{"formula": "PbGeSSe", "sg": "Pmc21", "xc": "MACE-MPA-0 (machine-learned potential)", "elastic Debye temperature [K]": 165.2}
{"formula": "NiSi2", "sg": "Fm-3m", "xc": "PBE", "density of states within about 0.2 eV of the Fermi level [states/eV per atom]": 0.291, "mean Fermi velocity [10⁵ m/s]": 6.463}
{"formula": "MnRh2Ti", "sg": "Fm-3m", "xc": "PBEsol", "density of states within about 0.2 eV of the Fermi level [states/eV per atom]": 0.334, "spin polarisation near the Fermi level [%]": -16.58, "shear modulus (Hill average) [GPa]": 82.57, "Young's modulus (Hill average) [GPa]": 218.7, "elastic constant C11 [GPa]": 281.4, "elastic constant C12 [GPa]": 170.0}
{"formula": "θ-CuGa2", "sg": "P4/mmm", "case": "(001) in-plane biaxial strain of -1.5%", "xc": "PBEsol", "strain normal to the (001) plane [%]": 0.971}
{"formula": "SnPbSi2O8", "sg": "Imm2", "case": "5 GPa", "xc": "PBEsol", "calculated band gap [eV]": 1.4}
{"formula": "TaNbSSe3", "sg": "P3m1", "case": "(0001) in-plane biaxial strain of +3%", "xc": "PBE+D3(BJ)", "lattice constant a [Å]": 3.496, "lattice constant c [Å]": 23.99, "density [g/cm³]": 7.100, "mean distance to the nearest neighbour [Å]": 2.573, "shortest distance from S to its first shell of neighbours [Å]": 2.494, "longest distance from S to its first shell of neighbours [Å]": 2.496}
{"formula": "TiTaO4", "sg": "Cmmm", "xc": "LAK", "density of states within about 0.2 eV of the Fermi level [states/eV per atom]": 0.431, "spin polarisation near the Fermi level [%]": 76.86, "largest spin moment on one atom [μB]": 0.526}
{"formula": "InGaPSb", "sg": "Pmm2", "xc": "PBEsol", "shear modulus (Hill average) [GPa]": 30.10, "Young's modulus (Hill average) [GPa]": 76.90, "Poisson's ratio (Hill average)": 0.277, "Vickers hardness (empirical estimate) [GPa]": 4.546, "longitudinal speed of sound in a polycrystal [km/s]": 4.327, "transverse speed of sound in a polycrystal [km/s]": 2.402}